Calculated properties

According to hybrid DFT (HSE06), a (010) film of PtAuSn8 (about 12 Å thick (on the ordered crystal's own axes)) has a calculated bandgap energy of 0.00 eV.